Computed values

MgScIrPt (P4mm), neutral Mg monovacancy, 32-atom cell, from the pure elements
functional: MACE-MPA-0 (machine-learned potential)
ΔEf: 2.67 eV

Sc3Se (P1), neutral Sc monovacancy (14-fold site), 32-atom cell, Sc-rich
functional: DFT-r2SCAN
ΔEf: 1.99 eV

V2Ir9Cu (P4/mmm), neutral Ir monovacancy (site 3 of 4), 48-atom cell, from the pure elements
functional: PET-OMAD-S (machine-learned potential)
ΔEf: 2.74 eV

Ta4WRu3 (I4/mmm), neutral W monovacancy, 32-atom cell, from the pure elements
functional: DFT-HSE06
remark: doubtful: it includes the strain energy of another functional's geometry
ΔEf: 1.71 eV